According to PBE0, Cs2KSbF6 [Fm-3m, no. 225] has a calculated lowest direct band-gap energy E_dir of 6.210 eV.